Compound, Symmetry, Method, Remark, Result
Nb₃Mo₃SnGe, "R3, #146", mBEEF, -, density of states within about 0.2 eV of the Fermi energy 0.397 states/eV per atom
2H-VTe2, P63/mmc, r²SCAN+D3(BJ), without LO-TO splitting, highest-frequency Γ mode without LO–TO splitting 301 cm-1
MgZnSn₂Se₃Te, "Cm, #8", hybrid DFT (HSE06), -, hole conductivity effective mass (directional harmonic mean) 0.288 m0
Ag₂Ga₃, "P3̄m1, #164", MACE-MPA-0 (machine-learned potential), -, ΔH_f 0.04 eV per atom